Simulation summary

Q: What does DFT (PBEsol) give for a W-for-Mo substitution (W(Mo)) in VMoSb4 (Cm, monoclinic) (1 out of 6)?
A: The substitution energy is 0.7 eV.

Q: What does vdW-DF-cx give for Te substituting for As (site 1 of 4) in CdAl4As4Se (R3m) (1 in 16) (remark: doubtful: it includes the strain energy of another functional's geometry)?
A: The substitution energy is 0.9 eV.

Q: What does MACE-MPA-0 (machine-learned potential) give for Mg substituting for Al (site 2 of 4) in kyanite (Al2SiO5) (P-1) (1 in 8)?
A: The substitution energy is 2.5 eV.

Task: estimate the MACE-MPA-0 (machine-learned potential) result for a Eu-for-Sr substitution (EuSr) in SrCuAl2 (R-3m, rhombohedral) (1 out of 8).
Answer: substitution energy -0.1 eV

Q: What does PET-MAD-S 1.6 (machine-learned potential) give for a Cl-for-Se substitution (ClSe) in Pd5ZnSe (P4/mmm, tetragonal) (1 out of 4)?
A: The substitution energy is 1.2 eV.

Task: estimate the DFT (PBEsol) result for a Sr-for-Ca substitution (SrCa) in CaRuZn (C2/m, monoclinic) (1 out of 12).
Answer: substitution energy 0.6 eV

Q: What does PBEsol+D3 give for a Te-for-P substitution (TeP) in ordered Ga0.5Al0.5P0.5As0.5 (P3m1, trigonal) (1 out of 9) (remark: doubtful: it includes the strain energy of another functional's geometry)?
A: The substitution energy is 1.1 eV.

Q: What does r2SCAN meta-GGA give for an Al-for-Si substitution (AlSi) (10-fold site) in pentatantalum trisilicide (Fmmm, orthorhombic) (1 out of 12)?
A: The substitution energy is 0.6 eV.

Q: What does DFT (PBEsol) give for Ag substituting for Zn in Rh4NiZnIn2 (P4/mmm) (1 in 4)?
A: The substitution energy is 1.3 eV.

Task: estimate the DFT-LDA result for a Ca-for-Ag substitution (CaAg) in orthorhombic silver aluminum oxide (1 out of 8) (remark: doubtful: it includes the strain energy of another functional's geometry).
Answer: substitution energy -5.0 eV

Q: What does PBEsol+D3(BJ) give for a Ga-for-Cd substitution (GaCd) in BeCd3Se4 (P-43m, cubic) (1 out of 12) (remark: doubtful: it includes the strain energy of another functional's geometry)?
A: The substitution energy is 1.0 eV.

Task: estimate the LAK result for a Mg-for-Ti substitution (MgTi) in rhombohedral barium titanium oxide (1 out of 7) (remark: doubtful: it includes the strain energy of another functional's geometry).
Answer: substitution energy 5.8 eV

Q: What does SevenNet-0 (machine-learned potential) give for a Sr-for-Ba substitution (SrBa) in LiBaP (P-6m2, hexagonal) (1 out of 8)?
A: The substitution energy is 0.1 eV.

Task: estimate the rVV10 result for a Pb-for-In substitution (PbIn) (site 4 of 8) in ordered InTe0.25Se0.5S0.25 (Pm, monoclinic) (1 out of 16).
Answer: substitution energy 1.0 eV

Task: estimate the PET-OMAD-S (machine-learned potential) result for a Si-for-Ga substitution (SiGa) (next to 12 Ga) in HfGa7 (Fm-3m, cubic) (1 out of 28).
Answer: substitution energy 0.6 eV

Task: estimate the r2SCAN meta-GGA result for a Ru-for-Ti substitution (RuTi) in TiAu4 (C2/m, monoclinic) (1 out of 6).
Answer: substitution energy 2.9 eV

Q: What does optB88-vdW give for Lu substituting for Mo in 2H-MoTe2 (P63/mmc) (1 in 8) (remark: doubtful: it includes the strain energy of another functional's geometry)?
A: The substitution energy is -0.3 eV.

Q: What does PET-OMat-S (machine-learned potential) give for Pt substituting for Si in 3C-SiC (F-43m) (1 in 16)?
A: The substitution energy is 4.7 eV.

Q: What does PET-MAD-S 1.6 (machine-learned potential) give for a Pb-for-In substitution (PbIn) (site 1 of 2) in CdIn2SnO6 (R3, rhombohedral) (1 out of 6)?
A: The substitution energy is 2.5 eV.

Q: What does DFT (PBEsol) give for a Sn-for-Tl substitution (SnTl) in PdAgTl2Cl6 (Fm-3m, cubic) (1 out of 8) (remark: doubtful)?
A: The substitution energy is 0.6 eV.

Task: estimate the DFT (PBEsol) result for a Cu-for-Ag substitution (CuAg) in AgMnTiS4 (Imma, orthorhombic) (1 out of 4).
Answer: substitution energy -0.6 eV

Task: estimate the r²SCAN+SOC result for a Sn-for-Ti substitution (SnTi) in HfGa2-type TiAl2 (1 out of 8) (remark: doubtful: it includes the strain energy of another functional's geometry).
Answer: substitution energy 3.0 eV

Task: estimate the PET-OMat-S (machine-learned potential) result for a Si-for-C substitution (SiC) (next to 6 Cr) in TaCrGaC (P-3m1, trigonal) (1 out of 8).
Answer: substitution energy 1.8 eV

Q: What does SOGGA11 give for a S-for-P substitution (SP) (site 1 of 3) in W2P3 (C2/m, monoclinic) (1 out of 18) (remark: doubtful: it includes the strain energy of another functional's geometry)?
A: The substitution energy is 0.0 eV.

Q: What does HSE06 hybrid DFT give for a Li-for-Ag substitution (LiAg) (next to 10 Ag and 2 Pt) in PtAg8 (I4/mmm, tetragonal) (1 out of 24)?
A: The substitution energy is -0.7 eV.

Task: estimate the r²SCAN+rVV10 result for Pb substituting for Sb (next to 6 Se) in Sb2Se2Te (R3m) (1 in 14).
Answer: substitution energy -0.5 eV

Task: estimate the PET-MAD-S 1.6 (machine-learned potential) result for an As-for-Si substitution (AsSi) in Y5Si3 (P6_3/mcm, hexagonal) (1 out of 12).
Answer: substitution energy -1.4 eV

Task: estimate the r2SCAN meta-GGA result for a Cd-for-Ga substitution (CdGa) (site 2 of 2) in Ga2AlB2P5 (Cm, monoclinic) (1 out of 10).
Answer: substitution energy 1.6 eV

Q: What does r2SCAN meta-GGA give for a Cu-for-Pt substitution (CuPt) (site 2 of 3) in tetragonal Pt3Al (P4/mbm, tetragonal) (1 out of 24)?
A: The substitution energy is 0.2 eV.

Task: estimate the DFT (PBEsol) result for Lu substituting for Y (7-fold site) in Y4Ir2Pd (R-3m) (1 in 16).
Answer: substitution energy -0.2 eV

Q: What does r2SCAN meta-GGA give for a Li-for-Zn substitution (LiZn) in Zn3Si3WO12 (R3, rhombohedral) (1 out of 6)?
A: The substitution energy is 0.8 eV.

Task: estimate the N12 result for Zn substituting for Bi in LiSn2BiSe4 (P2/m) (1 in 4) (remark: doubtful).
Answer: substitution energy 0.3 eV